Computed values

TaTiGe2Si2 in C2, #5 by PET-MAD-S 1.6 (machine-learned potential) => formation energy -0.40 eV per atom
Nb2TaZr2N5 in Imm2, #44 by PBE => formation energy -1.28 eV per atom